Simulation summary

r2SCAN run on monoclinic Cr5Ni5Rh2 (space group C2/m) finished: plasma frequency = 2.00 eV, rms Fermi velocity = 1.27 ×10⁵ m/s, resistivity times mean free path = 17.7 ×10⁻¹⁶ Ω m², lowest plasma frequency = 1.64 eV, highest plasma frequency = 2.50 eV, resistivity times mean free path along best axis = 11.7 ×10⁻¹⁶ Ω m²